formula	symmetry	theory	computed band gap [eV]
ThCu2Sb2	P-3m1	OFR2	0.00